Computed values

## oxygen vacancy with incorporated nitrogen near the interface between amorphous SiO2 and the amorphous InGaZnO4 beneath it, d_int = 6.3 Å (in a-InGaZnO4, from interface #2)
HSE06 results
remark: one site in one model
net magnetic moment (spin only) in charge state +1: 0.00 Bohr magnetons
minimum bond length at the N atom (N–O bond), charge state +1: 1.495 Å
intrinsic atomic orbital (IAO) partial charge of N in charge state +1: -0.77 e